crystal & space group & system & theory & result \\
\hline
BiKTeO$_{6}$ & P312 & - & hybrid DFT (HSE06) & calculated E$_{g}$^dir 3.18 eV; calculated band gap with SOC 3.11 eV \\
GaAl2Te3 & C2/m & Sb on Te's site & r2SCAN+rVV10, against HSE06's band edges & donor ionisation energy (E$_{C}$ − E$_{D}$) 1.92 eV; defect acceptor level above the valence band edge 0.48 eV; deepest defect transition level, from the nearer of the VBM and CBM 0.48 eV; acceptor-related emission peak energy 1.29 eV; defect capture barrier E$_{b}$ (classical) 2.07 eV \\
La3OsIr2In3 & P-62m & - & DFT (r2SCAN) & ρ 10.59 g/cm^3; formation energy with respect to competing phases 96 meV atom⁻¹; cohesive energy 5.17 eV/atom; electronic density of states at the Fermi level N(E$_{F}$) 0.82 per eV per atom \\
WBe$_{3}$N$_{4}$ & P$\bar{4}$3m & - & G0W0 with spin-orbit coupling & calculated electronic band gap 4.53 eV \\
Be$_{2}$Pt$_{3}$Y & P6/mmm & - & DFT (r2SCAN) & B$_{0}$ 180 GPa \\
NbRb$_{2}$O$_{3}$ & C2/m & - & DFT (r2SCAN) & ρ 3.85 g/cm^3; cohesive energy 4.90 eV/atom \\
Mg$_{3}$Si$_{2}$Te$_{6}$ & P$\bar{3}$1c & (10$\bar{1}$2) face & DFT (r2SCAN) & γ$_{surf}$ 0.34 J/m² \\
GaZnPS & R3m & - & G0W0 with spin-orbit coupling & calculated electronic band gap 2.98 eV \\